{"compound": "orthorhombic Ga3In2P3S3", "space_group": "Pmm2", "method": "GGA-PBEsol", "remark": "doubtful", "average high-frequency dielectric constant": 8.288, "long-wavelength index of refraction (isotropic average)": 2.879}
{"compound": "cubic Ni7Co", "space_group": "Fm-3m", "system": "neutral interstitial B (B_i), 32-site supercell, μ_Ni at the Ni-rich limit", "method": "SevenNet-0 (machine-learned potential)", "energy of formation [eV]": -0.22}
{"compound": "Ni4CuIn", "space_group": "F-43m", "system": "neutral H interstitial, 24-atom cell", "method": "r²SCAN", "remark": "not the ground state; doubtful", "electronic DOS in a window of about ±0.4 eV centered on the Fermi energy [states/eV per atom]": 0.897}
{"compound": "tetragonal ZnLa2Ca", "space_group": "P4/mmm", "method": "GGA-PBEsol", "electronic DOS in a window of about ±0.4 eV centered on the Fermi energy [states/eV per atom]": 1.226}
{"compound": "Sn2Bi10Se9O12", "space_group": "P1", "system": "close pair", "method": "r²SCAN", "computed largest gap near EF [eV]": 1.435, "computed occupied-unoccupied gap [eV]": 1.435}
{"compound": "melilite-type ZnSr2Ge2OS6", "system": "Bi at the S position (Bi_S) (next to 1 Ge), 1/12 substitution", "method": "r²SCAN", "computed largest gap near EF [eV]": 0.633, "computed occupied-unoccupied gap [eV]": 0.633, "experiment": "undoped ZnSr2Ge2OS6 (tetragonal, P-421m): band gap 3.3 eV"}
{"compound": "tetragonal Al6PtBa", "space_group": "P4/mmm", "method": "mBEEF", "electronic DOS in a window of about ±0.4 eV centered on the Fermi energy [states/eV per atom]": 0.287}
{"compound": "monoclinic ordered Sc2Se0.5Te2.5", "space_group": "C2/m", "method": "HSE", "electronic DOS in a window of about ±0.4 eV centered on the Fermi energy [states/eV per atom]": 0.104}
{"compound": "SrPb4Se5", "space_group": "Immm", "system": "(010) surface, 12.2 Å film", "method": "SCAN+rVV10", "ionisation energy [eV]": 4.57}
{"compound": "trigonal Ga3N2P", "space_group": "P3m1", "method": "SevenNet-0 (machine-learned potential)", "formation energy [eV atom⁻¹]": -0.17}
{"compound": "CuF3", "system": "two-dimensional (2D) nanosheet", "method": "MS1", "largest atomic spin magnetic moment [Bohr magnetons]": 1.174}
{"compound": "tetragonal Ni2PdTi2 (100) surface", "space_group": "P4/mbm", "system": "film 13.5 angstroms in thickness", "method": "r²SCAN+rVV10", "remark": "doubtful: it includes the strain energy of another functional's geometry", "E_surf [J m-2]": 2.64}